Computed values

Formula; Space group; Case; Theory; Remark; Result
intermetallic Fe3Co4Pd; Pm, monoclinic; -1.5% biaxial strain parallel to (001); DFT (PBEsol); -; "lattice parameter a 5.584 Å; b-axis lattice constant 2.735 Å; lattice parameter c 5.927 Å; D_calc 9.350 g cm⁻³; mean distance to the closest neighbouring atom 2.402 Å; shortest Pd–neighbor distance in the first coordination shell 2.537 Å"
Ca5Pb4Al; P4/mmm; at 2 GPa; r2SCAN meta-GGA; doubtful: the k-mesh, or the interpolation on it, may be too coarse; "lattice parameter a 3.669 Å; lattice parameter c 20.48 Å"